Computed values

compound	symmetry	case	functional	remark	result
monoclinic gallium sesquioxide	-	pair made of the O vacancy and an Al-for-Ga substitution, on the O site with 3 Ga neighbours at a mean 1.91 Å and the Ga site with 6 O neighbours at a mean 2.00 Å, net spin 0 μB at charge +2 and 1 μB at charge +1, in a metastable form at charge +2	DD-r²SCAN + one-dimensional multiphonon theory with HSE06 coupling	one charge is never the lowest (negative U); the pair isn't bound at some charges; one vibration describes it poorly; from an extrapolated curve; other routes probably dominate; near or past the s-wave limit, so it only shows fast capture; such values missed their lab check badly, and real capture can be far faster	direct nonradiative multiphonon electron capture cross section at T = 300 K, initial charge state +2 1.2e-12 cm²
4H-SiC	P63mc	Ge on Si's site next to Si on C's site, on the hexagonal site of Si and the quasi-cubic site of C, net spin 1 μB at charge +1 and 0 μB at charge 0	DD-r²SCAN + one-dimensional multiphonon theory with HSE06 coupling	the same atoms are lower as another defect; from an extrapolated curve; near or past the s-wave limit, so it only shows fast capture; such values missed their lab check badly, and real capture can be far faster	direct non-radiative multiphonon capture cross-section for holes at 300 K, defect initially in charge state 0 2.8e-14 cm²
diamond-cubic germanium	-	pair made of a substitutional N dopant and a substitutional C dopant, net spin 0 μB at charge -1 and 1 μB at charge -2, in a metastable form at charge -1	r²SCAN + one-dimensional multiphonon theory with HSE06 coupling	it has rearranged away from the named sites; one charge is never the lowest (negative U); depends on the cell's size; other routes probably dominate; such values missed their lab check badly, and real capture can be far faster	direct nonradiative multiphonon electron capture cross section at T = 300 K, initial charge state -1 5e-17 cm²
rutile SnO2	P42/mnm	Hg on Sn's site, net spin 2 μB at charge 0 and 1 μB at charge -1	r²SCAN + one-dimensional multiphonon theory with HSE06 coupling	other routes probably dominate; such values missed their lab check badly, and real capture can be far faster	direct non-radiative multiphonon capture cross-section for holes at 300 K, defect initially in charge state -1 1.2e-17 cm²
cubic scandium sesquioxide	-	N-for-O substitution, net spin 0 μB at charge +1 and 1 μB at charge 0	HISS + one-dimensional multiphonon theory with HSE06 coupling	a lower electronic state was found; the carrier changes its orbital on the way; one vibration describes it poorly; near or past the s-wave limit, so it only shows fast capture; such values missed their lab check badly, and real capture can be far faster	direct non-radiative multiphonon capture cross-section for holes at 300 K, defect initially in charge state 0 2.3e-14 cm²
elemental silicon-I	-	pair made of a substitutional Zn dopant and a substitutional As dopant, net spin 1 μB at charge 0 and 0 μB at charge -1	HISS + one-dimensional multiphonon theory with HSE06 coupling	from an extrapolated curve; other routes probably dominate; such values missed their lab check badly, and real capture can be far faster	direct nonradiative multiphonon electron capture cross section at T = 300 K, initial charge state 0 6.3e-23 cm²; direct non-radiative multiphonon capture cross-section for holes at 300 K, defect initially in charge state -1 4.4e-15 cm²
rutile GeO2	P42/mnm	Ta on Ge's site, net spin 0 μB at charge +1 and 1 μB at charge 0	HISS + one-dimensional multiphonon theory with HSE06 coupling	other routes probably dominate; such values missed their lab check badly, and real capture can be far faster	direct nonradiative multiphonon electron capture cross section at T = 300 K, initial charge state +1 4.2e-14 cm²
zinc-blende GaAs	F-43m	N on As's site next to a vacancy of As, net spin 0 μB at charge +1 and 1 μB at charge 0	r²SCAN + one-dimensional multiphonon theory with HSE06 coupling	one charge is never the lowest (negative U); the carrier changes its orbital on the way; from an extrapolated curve; such values missed their lab check badly, and real capture can be far faster	direct nonradiative multiphonon electron capture cross section at T = 300 K, initial charge state +1 2.3e-13 cm²
beta-trisilicon tetranitride	-	pair made of a C-for-Si substitution and a B-for-Si substitution, net spin 2 μB at charge +1 and 1 μB at charge 0, in a metastable form at charge 0	r²SCAN + one-dimensional multiphonon theory with HSE06 coupling	such values missed their lab check badly, and real capture can be far faster	direct non-radiative multiphonon capture cross-section for holes at 300 K, defect initially in charge state 0 1.6e-15 cm²
bixbyite In2O3	Ia-3	Zn on In's site, on the In site with 6 O neighbours at a mean 2.19 Å, net spin 1 μB at charge 0 and 0 μB at charge -1, in a metastable form at charge 0	r²SCAN + one-dimensional multiphonon theory with HSE06 coupling	the same atoms are lower as another defect; the host also self-traps holes; from an extrapolated curve; near or past the s-wave limit, so it only shows fast capture; such values missed their lab check badly, and real capture can be far faster	direct non-radiative multiphonon capture cross-section for holes at 300 K, defect initially in charge state -1 3e-12 cm²
hexagonal gallium mononitride	-	pair made of a Li-for-Ga substitution and a B-for-Ga substitution, net spin 1 μB at charge -1 and 0 μB at charge -2	r²SCAN + one-dimensional multiphonon theory with HSE06 coupling	from an extrapolated curve; other routes probably dominate; near or past the s-wave limit, so it only shows fast capture; such values missed their lab check badly, and real capture can be far faster	direct non-radiative multiphonon capture cross-section for holes at 300 K, defect initially in charge state -2 6.5e-14 cm²
c-boron nitride	-	B vacancy, net spin 2 μB at charge -1 and 1 μB at charge -2	HSE06 + one-dimensional multiphonon theory	the carrier changes its orbital on the way; from an extrapolated curve; other routes probably dominate; such values missed their lab check badly, and real capture can be far faster	direct non-radiative multiphonon capture cross-section for holes at 300 K, defect initially in charge state -2 4.9e-23 cm²; direct non-radiative multiphonon capture cross-section for holes at 150 K, defect initially in charge state -2 8.8e-23 cm²; direct non-radiative multiphonon capture cross-section for holes at 450 K, defect initially in charge state -2 5.1e-23 cm²; direct multiphonon rate coefficient for hole capture at T = 300 K into the defect with initial charge q = -2 5.7e-16 cm³/s; Ea of the hole-capture cross-section σp(T) around 300 K (initial charge state q = -2) -0.01 eV
baddeleyite (zirconium(IV) oxide)	-	interstitial C atom, net spin 0 μB at charge +4 and 1 μB at charge +3, in a metastable form at charge +3	r²SCAN + one-dimensional multiphonon theory with HSE06 coupling	one charge is never the lowest (negative U); the host also self-traps holes; the repulsion is overstated; such values missed their lab check badly, and real capture can be far faster	direct non-radiative multiphonon capture cross-section for holes at 300 K, defect initially in charge state +3 5.6e-22 cm²
cubic yttrium sesquioxide	-	Y vacancy, on the Y site with 6 O neighbours at a mean 2.28 Å, net spin 1 μB at charge -2 and 0 μB at charge -3	DD-r²SCAN + one-dimensional multiphonon theory with HSE06 coupling	one charge is never the lowest (negative U); the host also self-traps holes; from an extrapolated curve; such values missed their lab check badly, and real capture can be far faster	direct non-radiative multiphonon capture cross-section for holes at 300 K, defect initially in charge state -3 2.1e-16 cm²
monoclinic hafnium(IV) oxide	-	pair made of a Si-for-Hf substitution and a Nb-for-Hf substitution, net spin 1 μB at charge 0 and 2 μB at charge -1, in a metastable form at charge 0	r²SCAN + one-dimensional multiphonon theory with HSE06 coupling	from an extrapolated curve; such values missed their lab check badly, and real capture can be far faster	direct nonradiative multiphonon electron capture cross section at T = 300 K, initial charge state 0 1.8e-15 cm²
alpha-quartz SiO2	P3221	N on O's site next to interstitial F, net spin 1 μB at charge -1 and 0 μB at charge -2	HISS + one-dimensional multiphonon theory with HSE06 coupling	it has rearranged away from the named sites; the pair isn't bound at some charges; one vibration describes it poorly; the repulsion is overstated; depends on where the coupling is taken; such values missed their lab check badly, and real capture can be far faster	direct nonradiative multiphonon electron capture cross section at T = 300 K, initial charge state -1 4.9e-21 cm²
ceria (CeO2)	Fm-3m	Sc on Ce's site, net spin 1 μB at charge 0 and 0 μB at charge -1	HSE06 + one-dimensional multiphonon theory	from an extrapolated curve; such values missed their lab check badly, and real capture can be far faster	direct nonradiative multiphonon electron capture cross section at T = 300 K, initial charge state 0 5.4e-20 cm²; direct nonradiative multiphonon electron capture cross section at T = 150 K, initial charge state 0 4.9e-21 cm²; direct nonradiative multiphonon electron capture cross section at T = 450 K, initial charge state 0 2.8e-19 cm²; nonradiative electron capture coefficient at 300 K, direct multiphonon emission, for a center initially in charge state 0 3.1e-13 cm³/s; Eσ for electron capture near 300 K, initial charge state q = 0 0.11 eV
indium gallium zinc oxide (InGaZnO4)	No. 10	pair made of a Zn-on-Ga antisite defect and a Mg-for-Zn substitution, with its cations ordered, net spin 1 μB at charge 0 and 0 μB at charge -1	HSE06 + one-dimensional multiphonon theory	from an extrapolated curve; near or past the s-wave limit, so it only shows fast capture; such values missed their lab check badly, and real capture can be far faster	direct non-radiative multiphonon capture cross-section for holes at 300 K, defect initially in charge state -1 2.9e-13 cm²; direct non-radiative multiphonon capture cross-section for holes at 150 K, defect initially in charge state -1 6.6e-13 cm²; direct non-radiative multiphonon capture cross-section for holes at 450 K, defect initially in charge state -1 1.7e-13 cm²; direct multiphonon rate coefficient for hole capture at T = 300 K into the defect with initial charge q = -1 2.4e-06 cm³/s; Ea of the hole-capture cross-section σp(T) around 300 K (initial charge state q = -1) -0.03 eV
ordered Hf0.5Zr0.5O2	No. 7	pair made of an interstitial H atom and a C-for-O substitution, on the O site with 2 Hf + 1 Zr neighbours at a mean 2.11 Å, net spin 1 μB at charge +2 and 0 μB at charge +1, in a metastable form at charge +1	r²SCAN + one-dimensional multiphonon theory with HSE06 coupling	it has rearranged away from the named sites; one charge is never the lowest (negative U); other routes probably dominate; such values missed their lab check badly, and real capture can be far faster	direct nonradiative multiphonon electron capture cross section at T = 300 K, initial charge state +2 1e-21 cm²
wurtzite beryllium monoxide	-	B-for-Be substitution, net spin 0 μB at charge -3 and 1 μB at charge -4, in a metastable form at charge -3	r²SCAN + one-dimensional multiphonon theory with HSE06 coupling	the same atoms are lower as another defect; an unsure charge correction; the repulsion is overstated; such values missed their lab check badly, and real capture can be far faster	direct nonradiative multiphonon electron capture cross section at T = 300 K, initial charge state -3 1.2e-24 cm²
2H-aluminium nitride	-	Mn-for-Al substitution, net spin 2 μB at charge +2 and 3 μB at charge +1	DD-r²SCAN + one-dimensional multiphonon theory with HSE06 coupling	other routes probably dominate; such values missed their lab check badly, and real capture can be far faster	direct non-radiative multiphonon capture cross-section for holes at 300 K, defect initially in charge state +1 8.3e-22 cm²
anatase titanium(IV) oxide	No. 141	Mg-for-Ti substitution, net spin 1 μB at charge -1 and 0 μB at charge -2	HISS + one-dimensional multiphonon theory with HSE06 coupling	one charge is never the lowest (negative U); the carrier changes its orbital on the way; other routes probably dominate; such values missed their lab check badly, and real capture can be far faster	direct nonradiative multiphonon electron capture cross section at T = 300 K, initial charge state -1 2.4e-21 cm²
hexagonal lanthanum sesquioxide	-	Ge-for-La substitution, net spin 0 μB at charge +1 and 1 μB at charge 0	r²SCAN + one-dimensional multiphonon theory with HSE06 coupling	one charge is never the lowest (negative U); the host also self-traps holes; such values missed their lab check badly, and real capture can be far faster	direct non-radiative multiphonon capture cross-section for holes at 300 K, defect initially in charge state 0 6.3e-19 cm²
wurtzite zinc monoxide	No. 186	Ru-for-Zn substitution, net spin 5 μB at charge +1 and 4 μB at charge 0	HISS + one-dimensional multiphonon theory with HSE06 coupling	such values missed their lab check badly, and real capture can be far faster	direct non-radiative multiphonon capture cross-section for holes at 300 K, defect initially in charge state 0 1.6e-24 cm²
zinc-blende ZnSe	No. 216	Se vacancy, net spin 0 μB at charge +2 and 1 μB at charge +1	HISS + one-dimensional multiphonon theory with HSE06 coupling	one charge is never the lowest (negative U); one vibration describes it poorly; from an extrapolated curve; near or past the s-wave limit, so it only shows fast capture; such values missed their lab check badly, and real capture can be far faster	direct nonradiative multiphonon electron capture cross section at T = 300 K, initial charge state +2 4.9e-12 cm²
tetragonal SrTiO3	I4/mcm	Al on Ti's site, net spin 2 μB at charge +1 and 1 μB at charge 0	HISS + one-dimensional multiphonon theory with HSE06 coupling	one charge is never the lowest (negative U); depends on the cell's size; may include a distortion of the host itself; from an extrapolated curve; such values missed their lab check badly, and real capture can be far faster	direct non-radiative multiphonon capture cross-section for holes at 300 K, defect initially in charge state 0 4.3e-15 cm²
zinc-blende indium monophosphide	-	Bi-for-In substitution, net spin 0 μB at charge +2 and 1 μB at charge +1	HSE06 + one-dimensional multiphonon theory	from an extrapolated curve; other routes probably dominate; such values missed their lab check badly, and real capture can be far faster	direct nonradiative multiphonon electron capture cross section at T = 300 K, initial charge state +2 2.9e-21 cm²; direct nonradiative multiphonon electron capture cross section at T = 150 K, initial charge state +2 1.4e-23 cm²; direct nonradiative multiphonon electron capture cross section at T = 450 K, initial charge state +2 1.2e-19 cm²; nonradiative electron capture coefficient at 300 K, direct multiphonon emission, for a center initially in charge state +2 1.2e-13 cm³/s; Eσ for electron capture near 300 K, initial charge state q = +2 0.24 eV
alpha-aluminum(III) oxide	-	pair made of an interstitial H atom and a Si-for-Al substitution, net spin 1 μB at charge -1 and 0 μB at charge -2, in a metastable form at charge -2	r²SCAN + one-dimensional multiphonon theory with HSE06 coupling	such values missed their lab check badly, and real capture can be far faster	direct nonradiative multiphonon electron capture cross section at T = 300 K, initial charge state -1 3.3e-18 cm²
MgO	Fm-3m	N on O's site, net spin 2 μB at charge +1 and 1 μB at charge 0	DD-r²SCAN + one-dimensional multiphonon theory with HSE06 coupling	from an extrapolated curve; such values missed their lab check badly, and real capture can be far faster	direct non-radiative multiphonon capture cross-section for holes at 300 K, defect initially in charge state 0 4.9e-16 cm²
cubic diamond (carbon)	-	pair made of an interstitial H atom and a substitutional Si dopant, net spin 1 μB at charge 0 and 0 μB at charge -1, in a metastable form at charge -1	HISS + one-dimensional multiphonon theory with HSE06 coupling	the pair isn't bound at some charges; other routes probably dominate; such values missed their lab check badly, and real capture can be far faster	direct nonradiative multiphonon electron capture cross section at T = 300 K, initial charge state 0 6.2e-24 cm²